| compound | symmetry | case | theory | remark | result |
|---|---|---|---|---|---|
| freestanding HfO2 membrane with (111) faces and 5 cation layers, derived from the centrosymmetric Pbcn polymorph | - | indices for (a, b, c) = (4.9, 5.7, 5.2) Å, substitutional NH on O sites, 2 per 48 Å² on each side | r2SCAN+rVV10 | not checked against measurements; it may have no barrier to the lower form; sensitive to the arrangement of H; only metastable | mean bond distance from N to its 3 nearest-neighbor cations at the surface where the vacuum level is higher 2.08 angstrom; Bader charge averaged over N atoms bound to 3 cations on the face of higher vacuum level -1.71 e; average bond length of NH2 bonded to 2 cations on the surface with the higher vacuum level 2.25 angstrom; average Bader charge of NH2 bonded to 2 cations on the surface with the higher vacuum level -0.62 e; mean bond distance from O to its 2 nearest-neighbor cations at the surface where the vacuum level is higher 1.99 angstrom; Bader charge averaged over O atoms bound to 2 cations on the face of higher vacuum level -1.28 e |
| bixbyite In2O3 | Ia-3 | Cu on In's site, in its lowest form at each charge | DD-r2SCAN | not checked against measurements | defect relaxation volume in charge state -1 at E_F = E_VBM -3.0 Å^3; relaxation volume of the defect with charge -1, electron chemical potential at the CBM -8.7 Å^3 |
| the product complex of the gas-phase silylation Ru(EtCp)2 + SiH4 → Ru(EtCp)(SiH3) + EtCpH | - | singlet; EtCpH: 1-ethylcyclopentadiene | PBE0-D3(BJ)//ωB97X-D3(BJ) | not checked against measurements | relative enthalpy ΔH at 298 K (isolated reactants taken as zero) 30.8 kJ mol⁻¹ |
| bare Ru(0001) | - | reaction MoO2Cl2 → MoO2Cl* + Cl*, 1.01 nm² cell | r2SCAN+rVV10 | not checked against measurements | E(adsorbed products) − E(separated reactants), with the surface annealed -4.22 eV |